Simulation summary

Within DFT-HSE06, NbRu$_3$ (100) [I4/mmm] (3.8 Å film) (remark: doubtful: it includes the strain energy of another functional's geometry) is found to have a surface energy per unit area of 2.83 J m-2. Within r²SCAN+D3(BJ)-ATM, a neutral vacant zinc site (site 3 of 3) in Cd$_3$HgZn$_3$S$_7$ [R3m] (42-atom cell, from the pure elements) (remark: doubtful: it includes the strain energy of another functional's geometry) is found to have an energy of formation of 4.54 eV. A neutral vacant gallium site in CuAu-ordered GaAs$_{0.5}$Sb$_{0.5}$ (32-atom cell, from the pure elements) was studied in DFT-r2SCAN, where its energy of formation equals 2.62 eV. Within MACE-MPA-0 (machine-learned potential), Sr2NiH5 [I4mm] is found to have a Hill shear modulus of 28.73 GPa, an E$_{Hill}$ of 71.04 GPa, an elastic tensor component C$_{11}$ of 82.38 GPa, an elastic tensor component C$_{12}$ of 32.29 GPa, an elastic tensor component C$_{13}$ of 25.60 GPa and an elastic tensor component C$_{33}$ of 73.77 GPa. Within DFT (LDA), Ag$_2$TeI$_4$ (100) [I4/m] (4.0 Å film) is found to have a work function Φ of 5.88 eV. Fe$_3$Co$_4$Pt [I4/mmm] was studied in vdW-DF2, where its D(E) averaged from about 0.4 eV below to about 0.4 eV above E$_F$ equals 0.918 states/eV per atom, its degree of spin polarisation around E$_F$ equals -49.26 % and its maximum spin magnetic moment on a single atom equals 2.740 μB. Indium on the silver site in BaAg$_2$Al [P6$_3$/mmc] (1 in 16) was studied in r²SCAN-L, where its D(E) averaged from about 0.4 eV below to about 0.4 eV above E$_F$ equals 0.562 states/eV per atom. Within r²SCAN+D3(BJ), an atomically thin sheet of ScHf$_3$Te$_8$ [C2/m] (2 layers) is found to have a cleavage energy of 0.36 J m-2. Within v2-sregTM, the (010) surface of YAgSi [Pnma] (8.3 Å film) is found to have a work function Φ of 3.88 eV. Within BEEF-vdW, arsenic on the oxygen site (site 5 of 5) in Ba$_2$NiTe$_4$O$_{10}$Cl$_2$ [P-1] (1 in 20) (remark: doubtful: it includes the strain energy of another functional's geometry) is found to have a ΔE$_{sub}$ of 4.31 eV. Sc$_4$AgZn$_2$Al (10-10) [R-3m] (5.5 Å film) was studied in DFT-HSE06, where its work function Φ equals 3.24 eV. BaZn$_2$InSn [P4/nmm] was studied in PET-OMAD-S (machine-learned potential), where its bulk elastic modulus equals 47 GPa. Within DFT-PBEsol, Li$_2$AgAsSe$_2$S$_2$ [Fmm2] is found to have a bulk elastic modulus of 38 GPa. Cadmium on the molybdenum site in β-Mn-type Mo$_3$Al$_2$C (1 in 12) was studied in DFT-PBEsol, where its ΔE$_{sub}$ equals 2.06 eV. Phosphorus on the germanium site in stannite-type Cu$_2$ZnGeTe$_4$ (1 in 4) was studied in DFT-r2SCAN (remark: doubtful), where its ΔE$_{sub}$ equals 1.18 eV. Within DFT-r2SCAN, ordered InP$_{0.75}$Sb$_{0.25}$ (11-20) [R3m] (4.3 Å film) is found to have a surface energy per unit area of 0.46 J m-2.